With PBEsol on HSE06 geometries, we obtain for Ca on Y's site next to N on O's site in cubic Y2O3 (space group Ia-3) (charge -1, spin 1/2, on the Y site with 6 O at a mean 2.28 Å, about C1 symmetry, nucleus: O with 4 Y at 2.26 to 2.31 Å, 3.0 Å from the atom with the most spin) an isotropic part of the ¹⁷O hyperfine tensor of -9.67 MHz, an anisotropic ¹⁷O hyperfine coupling constant b (A∥ = a + 2b) of -6.95 MHz and a Voronoi atomic spin population ρ of 0.044 electrons.
With PBEsol on HSE06 geometries, we obtain for iron at the zirconium position (FeZr) in m-O2Zr (charge -2, spin 2, about C1 symmetry, nucleus: O with 2 Zr at 2.00 to 2.03 Å and 1 Fe at 2.15 Å, 2.15 Å from the atom with the most spin) an isotropic part of the ¹⁷O hyperfine tensor of -9.54 MHz, an anisotropic ¹⁷O hyperfine coupling constant b (A∥ = a + 2b) of -2.44 MHz, an eQV_zz/h at the ¹⁷O nucleus of -0.54 MHz and a Voronoi atomic spin population ρ of 0.074 electrons.
Calculations on molybdenum at the germanium position (MoGe) in tetragonal GeO2 (charge +1, spin 1/2, about D2h symmetry, nucleus: O with 2 Ge at 1.89 to 1.94 Å and 1 Mo at 1.94 Å, 1.94 Å from the atom with the most spin, mean of 4 alike) with DD-PBE0 on HSE06 geometries yield an isotropic part of the ¹⁷O hyperfine tensor of 4.97 MHz, an anisotropic ¹⁷O hyperfine coupling constant b (A∥ = a + 2b) of -3.45 MHz, an eQV_zz/h at the ¹⁷O nucleus of 3.77 MHz and a Voronoi atomic spin population ρ of 0.023 electrons.
Calculations on niobium at the hafnium position complexed with silicon at the hafnium position (NbHf–SiHf) in monoclinic HfO2 (space group P2_1/c, No. 14) (charge -2, spin 1/2, about C1 symmetry, nucleus: O with 1 Si at 1.68 Å and 2 Hf at 2.11 to 2.19 Å, 4.43 Å from the atom with the most spin) with DD-PBE0 on HSE06 geometries (remark: may be spin-contaminated) yield an isotropic part of the ¹⁷O hyperfine tensor of 63.1 MHz, an anisotropic ¹⁷O hyperfine coupling constant b (A∥ = a + 2b) of 8.69 MHz, an eQV_zz/h at the ¹⁷O nucleus of -3.27 MHz and a Voronoi atomic spin population ρ of -0.052 electrons.